First-principles data

AuAg9In2 in Cmmm, no. 65 | PW91 | N(E) within ~0.4 eV of EF 0.287 states/eV per atom
ordered Ge0.75Si0.25O2 in Pmmm, no. 47, Sb_Ge (site 3 of 3), 1 out of 12 | r2SCAN+rVV10 (remark: doubtful: it includes the strain energy of another functional's geometry) | substitutional energy 3.64 eV